DFT results

At the r2SCAN level, the (100) surface of GdPd2Si (Pnma) (ending in Gd over Si) shows a moment within spheres of topmost atoms (Gd) of 7.08 μB.
At the r2SCAN level, the (0001) BaIrSbO6 surface (P312) (terminated by half a plane of Ba over 3 O) shows a moment within spheres of topmost atoms (Ir) of 0.81 μB.
According to r2SCAN, the (001) EuCuIn4 surface (Cmcm) (terminated by half a plane of In over In and EuCuIn) has a moment within spheres of topmost atoms (Eu) of 6.91 μB.
At the r2SCAN level, the (101) Ba2BiCoO6 surface (I4/mmm) (terminated by half a plane of Bi over BaO2) shows a moment within spheres of topmost atoms (Co) of 1.98 μB.
At the r²SCAN+U level, the (001) CaNiP2O7 surface (P-1) (terminated by half a plane of O over half a plane of O and Ca) shows a moment within spheres of topmost atoms (Ni) of 1.71 μB.
At the r2SCAN level, the (110) Heusler Co2ZrAl surface (terminated by Co2ZrAl over Co2ZrAl) shows a moment within spheres of topmost atoms (Co) of 1.40 μB.
At the r²SCAN+U level, the (110) surface of FeSbO2F2 (C2/c) (ending in half a plane of F over half a plane of Fe, F, half a plane of F and SbO) shows a moment within spheres of topmost atoms (Fe) of 3.75 μB.
At the r2SCAN level, the (101) Sr2FeO4 surface (I4/mmm) (terminated by half a plane of FeO over O) shows a moment within spheres of topmost atoms (Fe) of 3.53 μB.